{"compound": "PtSi thermal ALD (Pt(CH2CHCH2)2 → SiH4 → H2 pulse sequence) on PtSi(011) (Si-terminated, b < a < c)", "system": "doses: 10 Pa for 2 s then 100 Pa for 10 s then 100 Pa for 10 s, with 5 s purges", "method": "a mean-field microkinetic model on optB88-vdW//rev-vdW-DF2 (worse than guessing on published processes)", "remark": "this model missed its lab check; growth from the precursor alone may be false; the model has no sink for the precursor's carbon, so any that stays limits growth; saturation is unsure, as dense layers rebuild the surface; self-limited growth", "net Pt gain per ALD cycle at a substrate temperature of 100 °C [atoms/nm²]": 0.25, "net Si gain per ALD cycle at a substrate temperature of 100 °C [atoms/nm²]": 0.18, "net Pt gain per ALD cycle at a substrate temperature of 400 °C [atoms/nm²]": 4.9, "net Si gain per ALD cycle at a substrate temperature of 400 °C [atoms/nm²]": 4.9}